According to r2SCAN meta-GGA, the (301) face of CuSbS (Pnma) has a workfunction of 4.76 eV.

At the r2SCAN meta-GGA level, the (021) face of ZrNb3C4 (Cmmm) shows a workfunction of 3.44 eV.

At the r2SCAN meta-GGA level, the (231) face of Ti4Pb (I4/m) shows a workfunction of 4.01 eV.

At the DFT (PBEsol) level, the (001) surface of Cr7C3 (Pnma) (no spin) shows a workfunction of 4.30 eV.

According to DFT (PBEsol), the (102) face of LaSnO (P4/nmm) has a workfunction of 3.00 eV.

At the r2SCAN meta-GGA level, the (101) face of CuPdS2 (P4_2/mmc) shows a workfunction of 5.84 eV.

At the r2SCAN meta-GGA level, the (11-20) face of LaRh3Ga2 (P6/mmm) shows a workfunction of 3.87 eV.

At the r2SCAN meta-GGA level, the (0001) face of Li2CuIn2 (R-3m) shows a workfunction of 2.55 eV.

According to DFT (PBEsol), the (001) face of Hf2Zr2N3 (C2/m) has a workfunction of 3.61 eV.

According to r2SCAN meta-GGA, the (130) face of Nb5S4 (I4/m) has a workfunction of 3.80 eV.

According to r2SCAN meta-GGA, the (201) face of L10 manganese aluminum has a workfunction of 4.33 eV.

At the r2SCAN meta-GGA level, the (111) face of Hf4TaRu5 (P4/mmm) shows a workfunction of 4.25 eV.

According to r2SCAN meta-GGA, the (13-1) surface of Zr15N16 (P-1) has a workfunction of 2.19 eV.

According to r2SCAN meta-GGA, the (110) face of Nb2ReOs (Fm-3m) has a workfunction of 4.48 eV.

At the r2SCAN meta-GGA level, the (112) face of ScWB4 (Immm) shows a workfunction of 4.34 eV.

According to r2SCAN+rVV10, the (114) face of ZrTi2Ga5 (I4/mmm) has a workfunction of 4.42 eV.

At the r2SCAN meta-GGA level, the (112) surface of Pt5ZnP (P4/mmm) shows a workfunction of 5.28 eV.

According to r2SCAN meta-GGA, the (10-11) surface of AgZnAl2 (R-3m) has a workfunction of 4.31 eV.

At the r2SCAN meta-GGA level, the (103) surface of CaAl2Si2 (I4/mmm) shows a workfunction of 3.76 eV.

At the r2SCAN meta-GGA level, the (301) surface of Ta7Nb8PtC16 (P-1) shows a workfunction of 3.85 eV.

According to r2SCAN meta-GGA, the (10-10) face of NiAgSn2 (P-3m1) (NM calculation) has a workfunction of 4.38 eV.

At the r2SCAN+rVV10 level, the (010) face of zirconium digermanide (Cmcm) shows a workfunction of 4.32 eV.

At the r2SCAN meta-GGA level, the (110) face of TiIn (P4/mmm) shows a workfunction of 4.15 eV.

At the DFT-LDA level, the (110) surface of Mg6Cu2In (Immm) shows a workfunction of 3.98 eV.

According to r2SCAN+rVV10, the (111) face of Hg4In5Se (R-3m) has a workfunction of 4.07 eV.

At the r2SCAN meta-GGA level, the (10-10) face of CdHf4N3 (P6_3/mmc) shows a workfunction of 3.35 eV.

At the r2SCAN meta-GGA level, the (041) face of CaHgCd2 (Cmcm) shows a workfunction of 3.55 eV.

At the r2SCAN+rVV10 level, the (100) surface of ZrPtCu4 (F-43m) shows a workfunction of 4.86 eV.

At the r2SCAN meta-GGA level, the (211) face of CsCl-type LaTl (Pm-3m) shows a workfunction of 2.96 eV.

According to r2SCAN meta-GGA, the (131) face of Al5Ge (Cmmm) has a workfunction of 4.17 eV.

At the r2SCAN+D4 level, the (0001) face of Ti2SbTe2 (R-3m) shows a workfunction of 4.89 eV.

At the r2SCAN meta-GGA level, the (201) face of CaMg4Au2 (P4_2/mnm) shows a workfunction of 3.55 eV.